Simulation summary

ordered W<sub>0.75</sub>Mo<sub>0.25</sub>C (Amm2) by HSE12s+SOC → volume 10 Å3/atom
CoAsO<sub>4</sub> (C2/m), -1.2% biaxial strain in the (100) plane by r²SCAN+rVV10 → volume 10 Å3/atom
gamma-MoC (P-6m2), +1% biaxial strain in the (10-10) plane by r2SCAN (remark: without LO-TO splitting) → maximum zone-center phonon frequency (no LO-TO splitting) 592 cm⁻¹
TiRuIrSn (I-4m2) by HSE06 (remark: doubtful: it includes the strain energy of another functional's geometry) → E<sub>f</sub> -0.8 eV per atom